First-principles data

[r²SCAN+rVV10] Mo(CO)6/Ti(0001), clean surface, coverage 0.84 per nm², intact (remark: may include a change of the slab's magnetic state; the slab's magnetism is unchecked; the slab's magnetism is probably much exaggerated; at best metastable, as a reacted form is lower in r2SCAN+rVV10): shortest bond from adsorbate Mo to surface Ti = 2.69 angstrom, shortest bond from adsorbate O to surface Ti = 2.00 angstrom, shortest bond from adsorbate C to surface Ti = 2.04 angstrom, largest C-O bond length change upon adsorption = 0.297 angstrom, largest Mo-C bond length change upon adsorption = 0.261 angstrom